DFT results

a 6-atom Mn cluster on Ru(0001), with a full layer of H in fcc hollows, lowest heaped or upright form / r²SCAN+rVV10 / minimum Mn–Mn distance within the cluster: 2.38 Å / shortest distance to a surface H atom: 1.95 Å / sum of the Bader charges of the cluster atoms: 2.60 e / net Hirshfeld spin moment of the cluster: 1.4 Bohr magnetons / metal–support adhesion energy of the whole cluster, with the free cluster held in its adsorbed shape (positive if bound): 10.46 eV
amorphous In-Zn mixed oxide with a molar In-to-Zn ratio of 1:2, O atom (bonded to 4 Zn; 2.88 Å from the defect) at interstitial H (charge -1; as a hydroxyl; nearest metals Zn at 2.7 Å, In at 2.7 Å, Zn at 2.8 Å, Zn at 3.1 Å and Zn at 3.1 Å) / HSE06 on r²SCAN geometries (remark: such values missed their lab check; a learned potential made the glass; it may ionize in a larger cell; metals trap two of the electrons, and in HSE06 such forms are almost never as stable as charge +1; includes a lasting rearrangement of the glass) / ¹⁷O quadrupolar coupling constant C_Q: -3.87 MHz
MoS2, recoiling Mo atom, 2H polytype, bonded to 6 S, 150-atom cell at 0 K, at r2SCAN+rVV10's lattice, kicked along [-1 0.73 0.27 -0.02], 55° from pointing at a bonded neighbour, on a line that passes 0.8 Å from the Mo atom 3.1 Å ahead, one trajectory after a recoil of 42.8 eV / r²SCAN molecular dynamics / PKA kinetic energy at t = 69.3 fs: 1.41 eV / PKA kinetic energy at t = 102.54 fs: 0.41 eV / PKA kinetic energy at t = 150.75 fs: 0.08 eV / PKA kinetic energy at t = 226.68 fs: 1.67 eV / PKA kinetic energy at t = 341.88 fs: 0.35 eV / PKA kinetic energy at t = 509.46 fs: 0.69 eV
the gas-phase dissociation BMe2(NiPr2) → BMe(NiPr2) + CH3 / PBE0-D3(BJ)//ωB97X-D3(BJ) (remark: not checked against measurements) / bond dissociation energy at 0 K: 4.08 eV
amorphous Ga-Zn oxide (Ga:Zn = 1:5), O atom (neighbours Zn at 1.87 Å (which has 3 O), Zn at 1.89 Å (4 O), Zn at 1.89 Å (4 O), Zn at 2.20 Å (5 O); 3.66 Å from the defect) at an O vacancy (charge +2; the missing O was bonded to 4 Zn; nearest metals Zn at 2.3 Å, Zn at 2.4 Å, Zn at 2.6 Å, Zn at 3.3 Å and Zn at 3.4 Å), 1 eV broadening, energy scale calibrated to ZnO's measured peak / r²SCAN with half a core hole (remark: not checked against measurements; a learned potential made the glass) / X-ray absorption cross-section σ at O K-edge peak 1 of 4: 0.97 Mb / maximum cross-section σ_max of O K-edge absorption peak 2 of 4: 1.02 Mb / absolute height of the 3rd of 4 oxygen K-edge absorption peaks: 0.77 Mb / σ_abs at the 4th of 4 O K-edge maxima: 0.58 Mb
amorphous In-Zn mixed oxide with a molar In-to-Zn ratio of 2:1, Zn atom (bonded to 4 O at 1.94 to 2.00 Å), pristine structure from quench run 7 / LAK on r²SCAN geometries (remark: such values missed their lab check; a learned potential made the glass; the sign means little, as η is near 1) / nuclear quadrupole coupling constant C_Q of ⁶⁷Zn: 16.3 MHz
CO2 adsorbed on Rh(211) with a precoverage of 9.4 CO nm⁻², 1.07 nm² surface supercell / optB88-vdW//rev-vdW-DF2 (remark: the same calculation in rev-vdW-DF2 missed its lab check on clean surfaces) / adsorption energy E_ads (negative = bound): -0.23 eV
Si3H8 adsorbed on Si-terminated IrSi(011) (axes b < a < c) precovered with 4.4 PF3 per nm², 1.57 nm² surface supercell / r²SCAN+rVV10//rev-vdW-DF2 (remark: the same calculation in rev-vdW-DF2 missed its lab check on clean surfaces; an adsorbed state may be short-lived; it may split as it lands; it binds differently on the clean surface) / adsorption energy penalty vs. the clean surface (positive = weaker binding): 0.27 eV